Calculated properties

Formula & Space group & Case & Method & Result \\
\hline
tetragonal CrRh4 & I4/m & uniaxial [100] strain of +1% & DFT (r2SCAN) & unit-cell edge length c 3.792 Å; density 11.24 g cm⁻³; nearest-neighbor distance averaged over all atoms 2.669 Å; distance from chromium to the closest atom in its first coordination shell 2.672 Å; longest Cr–neighbour distance in the first coordination sphere 2.694 Å; mean ε_trans -0.281 % \\
monoclinic Sc2AsSe & C2/m & - & mBEEF & density of states within about 0.4 eV of the Fermi energy 0.436 states/eV per atom \\